Computed values

Ba-Ca-Au compound Ba12CaAu6 (Im-3, No. 204) / r²SCAN / field gradient's asymmetry (Au) 0.21 / quadrupole coupling size (Au) 262 MHz / highest NQR line (Au) 132 MHz
Rh-Au-In compound Rh2AuIn (P4/mmm, No. 123) / r²SCAN / field gradient's asymmetry (Rh) 0.03 / field gradient Vzz (Au) 2.92 ×10²¹ V/m² / field gradient's asymmetry (Au) 0.00 / quadrupole coupling size (Au) 38.6 MHz / highest NQR line (Au) 19.3 MHz
HgTl2SiS4 (I-42m, No. 121) / r2SCAN+rVV10 / field gradient's asymmetry (Tl) 0.56 / field gradient Vzz (Hg) -18.2 ×10²¹ V/m² / field gradient's asymmetry (Hg) 0.00 / quadrupole coupling size (Hg) 170 MHz / highest NQR line (Hg) 85.1 MHz
Ag-Au-Zn compound Ag2Au4Zn5 (P2/m, No. 10) / r²SCAN / field gradient's asymmetry (Ag) 0.49